Computed values

Na₂CuFeF₇ [No. 9] by r2SCAN+U shifted to the HSE06 gap -> refractive index at 589 nm (nearly perpendicular to the ab plane) 1.46, refractive index at 589 nm (along b) 1.48, refractive index at 589 nm (at 7° from a) 1.49
Hf₃N₄ [No. 12] by r2SCAN shifted to the HSE06 gap -> refractive index at 589 nm (at 48° from a) 2.96, refractive index at 589 nm (at 33° from c) 3.11, refractive index at 589 nm (along b) 3.23
Li₂CeTeO₆ [No. 148] by r2SCAN shifted to the HSE06 gap -> refractive index at 589 nm (across c) 2.00, refractive index at 589 nm (along c) 2.13
TiICl₂ [No. 38] by r2SCAN+U+rVV10 shifted to the HSE06 gap -> refractive index at 589 nm (along a) 2.32, refractive index at 589 nm (along b) 2.22, refractive index at 589 nm (along c) 2.06
Rb2AcSbTe4 [P2/m] by r2SCAN+rVV10 shifted to the HSE06 gap -> refractive index at 589 nm (nearly perpendicular to the ab plane) 3.16, refractive index at 589 nm (at 5° from a) 3.75, refractive index at 589 nm (along b) 4.18
KSbP₂Se₆ [No. 4] by r2SCAN+rVV10 shifted to the HSE06 gap -> refractive index at 589 nm (along b) 2.95, refractive index at 589 nm (at 22° from a) 3.01, refractive index at 589 nm (at 24° from c) 3.17
TlBi(SO₄)₂ [No. 148] by r2SCAN shifted to the HSE06 gap+SOC -> refractive index at 589 nm (across c) 1.89, refractive index at 589 nm (along c) 1.91
BiGa₂IrO₈ [No. 65] by r2SCAN shifted to the HSE06 gap -> refractive index at 589 nm (along a) 3.34, refractive index at 589 nm (along b) 2.76, refractive index at 589 nm (along c) 2.99
BaCaAsF [No. 129] by r2SCAN+rVV10 shifted to the HSE06 gap -> refractive index at 589 nm (across c) 2.60, refractive index at 589 nm (along c) 2.68
K₂SrUSe₄ [No. 10] by r2SCAN+rVV10 shifted to the HSE06 gap -> refractive index at 589 nm (at 34° from c) 2.07, refractive index at 589 nm (at 16° from a) 2.24, refractive index at 589 nm (along b) 2.26
CeGaTe2 [P21/m] by r2SCAN+rVV10 shifted to the HSE06 gap -> refractive index at 589 nm (at 21° from c) 4.12, refractive index at 589 nm (at 41° from a) 4.25, refractive index at 589 nm (along b) 5.26
K₃LaSb₂O₆ [No. 164] by r2SCAN shifted to the HSE06 gap -> refractive index at 589 nm (across c) 1.93, refractive index at 589 nm (along c) 1.84